Calculated properties

| Compound | Case | Functional | Remark | Shift of the electron barrier (positive if the effective work function rises) [eV] |
|---|---|---|---|---|
| F on O's site in a stack of monoclinic ZrO2(010) between TiN(001) electrodes | 2.0 Å from the electrode's outer plane at interface 1, at a site bonded to 1 Ti + 2 Zr, 9.2×10¹³ per cm² | r²SCAN | one site in one model; the oxide holds a little charge at the Fermi level; only its sign was checked against measurements | -0.09 |